Simulation summary

CaPbCu2As2F2 in Imma; LDA (remark: doubtful: it includes the strain energy of another functional's geometry); energy of mixing ΔE_mix (reference states: CaCuAsF and PbCuAsF, both in space group P4/nmm) 1.207 meV per atom